DFT results

nitrogen-on-oxygen substitutional defect in InGaZnO4 (amorphous, 3 K/ps cooling), at an O site originally bonded to Ga at 1.89 Å, Ga at 1.89 Å, Ga at 1.92 Å, Fermi level at the conduction band minimum, against ½N2 and ½O2; HSE06 (remark: a learned potential made the glass; not checked against measurements, and a related check on crystals missed; one site in one model); E^f (q = -1) 3.51 eV
MoH* on Mo(110); RPBE//rev-vdW-DF2 (remark: the same calculation in rev-vdW-DF2 missed its lab check); E_form (ref. Mo(s), H2(g)) 0.58 eV